DFT results

ZrNb5 (Cmmm)
functional: r²SCAN
imaginary dielectric function ε_2 (interband only) at 0.5 eV: 121
imaginary dielectric function ε_2 (interband only) at 0.75 eV: 60
imaginary dielectric function ε_2 (interband only) at 1 eV: 31
imaginary dielectric function ε_2 (interband only) at 1.25 eV: 22
imaginary dielectric function ε_2 (interband only) at 1.5 eV: 18
imaginary dielectric function ε_2 (interband only) at 2 eV: 14

Ni5Zn2GaB2 (P4/mbm)
functional: r²SCAN
electric field gradient V_zz at Zn: 1.15 ×10²¹ V/m²
asymmetry parameter of the electric field gradient at Zn: 0.70
magnitude of the Zn quadrupole coupling constant: 3.39 MHz
highest Zn NQR frequency: 0.942 MHz
electric field gradient V_zz at Ga: 2.20 ×10²¹ V/m²
asymmetry parameter of the electric field gradient at Ga: 0.00

C16H10N2O3 (P-1)
functional: r2SCAN+rVV10
CBM effective mass: 8.80 m_e

Ca2CuF6 (P42/mnm)
functional: r²SCAN
E_hull: 104 meV atom⁻¹
crystal binding energy relative to isolated atoms: 4.83 eV per atom
density: 3.36 g/cm3